Computed values

CuAu3ZnGa (P21/m) by r2SCAN -> ε′(633 nm) -18, imaginary permittivity ε″ at 633 nm 17
MnCu5Zn8 (C2) by r2SCAN -> d_NN(Cu–Cu) 2.43 angstrom, shortest Cu–Zn bond length 2.45 angstrom, d_NN(Zn–Zn) 2.48 angstrom, shortest Mn–Cu bond length 2.55 angstrom
Zr3Sn (Pmmn) by r2SCAN -> unscreened Drude plasma energy 2.79 eV, lowest of the three principal unscreened plasma energies 2.60 eV, energy of the lowest plasmon mode 15.89 eV, solar-weighted absorptance of an optically thick sample 43 %, visible light transmission (VLT) through a 10 nm film 21 %, hyperbolic bandwidth 0.00 eV
ScMgNb (P4/nmm) by r2SCAN -> density of electronic states at ε_F 0.70 per eV per atom
C10H14AgNO6S (P2_1) by r²SCAN+rVV10 -> electron DOS mass m_de 9.3 m₀, electron effective density of states (Nc) at 300 K 7.1e+20 cm^-3, splitting between the lowest and second-lowest conduction bands 0.00 eV, valence-band hole effective mass 1.9 m₀, hole density-of-states effective mass 4.2 m₀, valence band effective density of states N_v at 300 K 2.1e+20 cm^-3
AuZrF6 (P-1) by r²SCAN+rVV10 -> gold 5d occupation number per atom 9.1, normalized first moment of the occupied Au 5d projected density of states about the VBM -1.94 eV, zirconium 4d occupation number per atom 1.5, normalized first moment of the occupied Zr 4d projected density of states about the VBM -4.43 eV, fluorine 2p occupation number per atom 5.6, normalized first moment of the occupied F 2p projected density of states about the VBM -3.62 eV
Nb5Rh4Pd (P4/mmm) by r2SCAN -> niobium 4d occupation number per atom 4.1, band center ε_4d − E_F of occupied Nb states -2.41 eV, rhodium 4d occupation number per atom 8.2, band center ε_4d − E_F of occupied Rh states -3.00 eV, palladium 4d occupation number per atom 9.2, band center ε_4d − E_F of occupied Pd states -3.71 eV
Hf3Mn2Ni (P4/mmm) by r2SCAN -> orbital-resolved DOS at E_F for Hf 5d (eV⁻¹ per Hf atom) 0.20, orbital-resolved DOS at E_F for Mn 3d (eV⁻¹ per Mn atom) 0.83, orbital-resolved DOS at E_F for Ni 3d (eV⁻¹ per Ni atom) 0.18
ZrCo2Zn (P4/mmm) by r2SCAN -> orbital-resolved DOS at E_F for Zr 4d (eV⁻¹ per Zr atom) 0.085, orbital-resolved DOS at E_F for Co 3d (eV⁻¹ per Co atom) 0.082, orbital-resolved DOS at E_F for Zn 3d (eV⁻¹ per Zn atom) 0.004
C8H7KS2 (P2_1/c) by r²SCAN+rVV10 -> theoretical minimum vertical gap between the valence and conduction bands 1.96 eV
Pt2CuAu8 (C2/m) by r2SCAN -> reflectance at a wavelength of 450 nm 54 %, reflectance at a wavelength of 550 nm 59 %, reflectance at a wavelength of 633 nm 62 %, reflectance at a wavelength of 650 nm 63 %
Zr2Rh4Pt2B (I4/mmm) by r2SCAN -> product of resistivity and electron mean free path along the least favourable axis 19.1 ×10⁻¹⁶ Ω m²